PBEsol+D3 gives Zn2SnPbSb4 (space group #82) a density of electronic states g(E) within roughly 0.4 eV on either side of the Fermi level of 0.141 states/eV per atom.
HSE predicts that ordered Ta0.5Nb0.5Pt5 (space group #12) has a density of electronic states g(E) within roughly 0.4 eV on either side of the Fermi level of 0.566 states/eV per atom.
mBEEF predicts that L12 PtPd3 has a density of electronic states g(E) within roughly 0.4 eV on either side of the Fermi level of 1.494 states/eV per atom.
BLYP gives Mg5TaO6 (space group #12) (remark: doubtful: a missing or small moment may come from starting with too little spin, or none) a density of electronic states g(E) within roughly 0.4 eV on either side of the Fermi level of 0.500 states/eV per atom.
HSE predicts that Y3Lu3Al2O2 (space group #69) has a density of electronic states g(E) within roughly 0.4 eV on either side of the Fermi level of 0.520 states/eV per atom and a highest zone-center phonon frequency of the computed cell of 417.3 cm-1.
GGA-PBEsol predicts that CuMoO4-III (space group P-1) (remark: not the ground state; doubtful: two programs disagree under PBEsol) has a density of electronic states g(E) within roughly 0.4 eV on either side of the Fermi level of 0.228 states/eV per atom.
optB88-vdW predicts that Ti3P4 (space group Pnma) has a density of electronic states g(E) within roughly 0.4 eV on either side of the Fermi level of 0.476 states/eV per atom.
r²SCAN gives WCo2Ga (space group #123) a density of electronic states g(E) within roughly 0.4 eV on either side of the Fermi level of 0.556 states/eV per atom.
GGA-PBEsol predicts that V3Zn6Al2Ga (space group C2/m) (at 2 GPa) has a density of electronic states g(E) within roughly 0.4 eV on either side of the Fermi level of 0.397 states/eV per atom.
r²SCAN gives VPdPt2 (space group #123) a density of electronic states g(E) within roughly 0.4 eV on either side of the Fermi level of 0.901 states/eV per atom, a spin polarization ratio near the Fermi energy of 59.89 %, a highest zone-center phonon frequency of the computed cell of 231.5 cm-1, a maximum local spin moment of 1.717 Bohr magnetons and an enthalpy of mixing ΔH_mix from the Pm-3m end members VPt3 and VPd3 of -19.68 meV/atom.
rVV10 gives TaPd2 (space group #12) a density of electronic states g(E) within roughly 0.4 eV on either side of the Fermi level of 0.593 states/eV per atom.
r2SCAN+rVV10 predicts that ScPtNiIn (space group #119) has a density of electronic states g(E) within roughly 0.4 eV on either side of the Fermi level of 0.552 states/eV per atom.